Compound & Space group & System & Theory & Remark & Result \\
\hline
AlN & - & O–Hf defect pair (O$_{N}$–Hf$_{Al}$), charge +1, spin 1/2, about C1 symmetry, nucleus: Al with 3 N at 1.89 to 1.90 Å and 1 O at 2.02 Å, 2.97 Å from the atom with the most spin & HSE06 & - & ²⁷Al quadrupolar coupling constant 12.3 MHz; η 0.20; Voronoi atomic spin population ρ 0.186 electrons; s contribution to the site's PAW-sphere spin magnetisation 0.010 electrons; p-projected spin magnetization within the atom's PAW sphere 0.028 electrons; d-projected spin magnetization within the atom's PAW sphere 0.016 electrons \\
short-circuited TaN(111)/Pca2_1-Hf$_{0.5}$Zr$_{0.5}$O$_2$(001)/TaN(111) heterostructure with each electrode terminated by its Ta plane & - & 8 cation planes thick, ordered alloy, rock-salt TaN strained to fit the film, abrupt single-domain model, polarization counted from cubic fluorite, with 1/2 F added for each outermost cation at its top interface, at the top electrode & spin-polarized r2SCAN+rVV10 on geometries relaxed without spin & the same calculation in r2SCAN+rVV10 missed its lab check; an electrode reconstructed; includes any change in the interface's bonding & ΔΦ$_B$ for electrons (P away from electrode − P toward electrode) 0.57 eV \\
bare (100)-oriented TiC surface & - & ordered monolayer of the amine C4H11N (R-NH2 → RNH2*, R = butyl), coverage 4.29 molecules nm⁻², 2 per surface cell & r2SCAN+rVV10 on rev-vdW-DF2 geometries & not checked against measurements & monolayer formation energy per molecule from the uncoated substrate and the vapor (negative values favorable) -1.17 eV; surface work function prior to functionalisation 4.55 eV \\
bare (0001) surface of β-Si$_3$N$_4$ in a reconstructed form & - & one impact of a neutral 25 eV Ar atom, normal incidence, impact parameters 1.78 Å to N (0.8 Å deep) and 0.46 Å to Si (1.9 Å deep), slab at 0 K, depth measured from the topmost host atom, positive inward & r2SCAN molecular dynamics & one trajectory, not a mean & distance from the impinging particle to its closest neighbor after 42.3 fs of simulation time 2.26 Å; distance from the impinging particle to its closest neighbor after 58.6 fs of simulation time 2.38 Å; distance from the impinging particle to its closest neighbor after 74.4 fs of simulation time 2.39 Å; distance from the impinging particle to its closest neighbor after 89.1 fs of simulation time 2.66 Å; distance from the impinging particle to its closest neighbor after 117 fs of simulation time 3.36 Å; distance from the impinging particle to its closest neighbor after 130.8 fs of simulation time 3.63 Å \\
InN & P6$_3$mc, no. 186 & wurtzite phase, under pure shear stress on the (0001) plane in the [2$\bar{1}$$\bar{1}$0] direction & PBEsol & - & true shear stress τ at γ = 21% 8.02 GPa; true shear stress τ at γ = 24.5% 8.50 GPa; true shear stress τ at γ = 26.6% 8.57 GPa; true shear stress τ at γ = 28% 8.56 GPa; true shear stress τ at γ = 29.8% 8.38 GPa; true shear stress τ at γ = 31.5% 8.02 GPa \\
amorphous oxide with a metal composition of In:Ga:Zn = 2:1:2 & - & Zn atom (neighbours O at 1.87, 1.94 and 2.01 Å; H at 1.62 Å; nearest metal Zn at 2.70 Å; 1.62 Å from the defect) at an O vacancy holding two H (charge 0; as two H on metals; the missing O was bonded to 2 In and 1 Zn; nearest metals Zn at 2.0 Å, In at 2.1 Å, Zn at 2.9 Å, In at 3.1 Å and Zn at 3.4 Å) & HSE06 ΔSCF on r2SCAN geometries & not checked against measurements; a learned potential made the glass; includes a lasting rearrangement of the glass & XPS chemical shift ΔE$_b$ of the Zn 2p level relative to its mean in the defect-free film -0.12 eV \\
polar orthorhombic (Pca21) Hf0.5Zr0.5O2 & - & clamped to the polar phase's (101) plane at +1% biaxial strain, in its own lowest orientation, one quasi-random Hf16Zr16O64 cell & PBEsol & not checked against measurements & pseudocubic lattice parameter, shortest axis 5.046 Å; median of the three pseudocubic lattice parameters 5.085 Å; longest edge of the pseudocubic cell 5.263 Å \\
Hf(HBr)(NH)Br$_3$* → Hf(NH)Br$_3$* + HBr* on Hf/N-terminated HfN(100) & - & - & harmonic transition-state theory on optB88-vdW//rev-vdW-DF2 & the same calculation in rev-vdW-DF2 missed its lab check on barriers; freeing the products takes more than this barrier; only an estimate, as no saddle converged; a reactant or product has no intact minimum & log10 of the rate constant of the forward reaction in s⁻¹ at 200 °C 9.7; log10 of the rate constant of the forward reaction in s⁻¹ at 300 °C 10.2; log10 of the rate constant of the forward reaction in s⁻¹ at 400 °C 10.6 \\
the aqueous cleavage of the Si-Ge bond of Si(OH)3-Ge(GeH3)3 (a cluster model of SiGe) by F⁻ & - & 3 further explicit waters, etchant at 1 mol/L, associative path & PBE0-D3(BJ)/SMD//B3LYP-D4 & this method missed its lab check & relative Gibbs energy of the post-reaction complex (25 °C, separated reactants as zero) -44.9 kJ/mol \\
ZnTe & - & Ni at the Zn position, lowest formation energy configuration for each q & r2SCAN & not checked against measurements & P$_{min}$ (q = -1, E$_F$ at VBM), lowest principal value of the elastic dipole tensor P$_{ij}$ (P > 0 for expansion) -4.7 eV; intermediate principal value of the force dipole tensor (elastic dipole, positive for dilation of the crystal) in the -1 charge state, E$_F$ at the valence band top -2.3 eV; elastic dipole tensor, max. principal value (q = -1, E$_F$ at VBM, > 0 for expansion) -2.3 eV \\
the gas-phase ligand exchange SnH3(CH3) + BH3 → SnH4 + BH2CH3 & - & - & CCSD(T)//ωB97X-D3(BJ) & not checked against measurements; its basis overbinds saddles with such heavy atoms, so the barrier is probably too low & enthalpy of the singlet transition state relative to the separated reactants at 298 K 38.9 kJ/mol \\
α-cristobalite SiO2(101) with 4.9 single silanols per nm² & - & band of the bend of SH bonded to Hf (mixed with the torsion of OH bonded to Si; one mode per cell) at the reacting site after the step O-HfBr3* + H2S → O-HfBr2(SH)* + HBr (earlier: HfBr4 binds at O-H and loses Br as HBr), 1.6 nm² cell & HSE06-D3(BJ) & not checked against measurements; the product may have lower forms & integrated IR absorption intensity per cell, polarised along the surface normal 0.5 km/mol \\
amorphous InGaZnO4 with 6.9 OH per nm² & - & band of the Ga-O stretch of OH bonded to two Ga (the higher in wavenumber of 2 such; one mode per cell) at the reacting site after the step O-GaMe2* + H2O → O-GaMe(OH)* + CH4 (earlier: GaMe3 binds at O-H and loses Me as CH4), 1.2 nm² cell & r2SCAN+rVV10 & not checked against measurements; one small patch, and a learned potential made the glass; the product may have lower forms & integrated IR absorption intensity per cell, polarised along the surface normal 0.5 km/mol \\
gas-phase reaction MoH2Cp2 + Si(OH)(CH3)(OSiH3)2 → MoH(OSi(CH3)(OSiH3)2)Cp2 + H2 & - & second reactant: a molecular model of a silanol beside a methyl; surface modeled: a low-k organosilicate & ωB97M-V//ωB97X-D3(BJ) & - & Eckart-barrier tunneling enhancement factor at the highest saddle point at 100 °C 1.3; Eckart-barrier tunneling enhancement factor at the highest saddle point at 200 °C 1.2; Eckart-barrier tunneling enhancement factor at the highest saddle point at 300 °C 1.1; Eckart-barrier tunneling enhancement factor at the highest saddle point at 400 °C 1.1 \\
a-Ga-Zn-O (cation ratio Ga:Zn = 1:1) & - & O atom (bonded to 1 Ga and 3 Zn; 2.88 Å from the defect) at interstitial H (charge -1; as a hydroxyl; nearest metals Zn at 2.2 Å, Zn at 2.3 Å, Ga at 2.4 Å, Ga at 2.5 Å and Zn at 2.6 Å) & LAK on r2SCAN geometries & such values missed their lab check; a learned potential made the glass; metals trap two of the electrons; includes a lasting rearrangement of the glass & ¹⁷O quadrupole coupling constant (C_Q) -2.60 MHz \\
bulk CdTe (F-43m) in which 3.12% of the cadmium sites are occupied by sodium (impurity density 4.5×10²⁰ cm⁻³) & - & periodic impurity array (q = 0), undoped r2SCAN+rVV10 latt. params., w/o SOC & TASK on r2SCAN geometries & the same calculation in HSE06 missed its lab check & rigid-band blue shift of the absorption edge of the undoped host at the same hole density 0.241 eV; m$_{opt}$ (pristine host, rigid-band model, equal hole density) 0.619 m0; unscreened Drude plasma frequency of the pure host with equivalent rigid-band hole doping 1.00 eV \\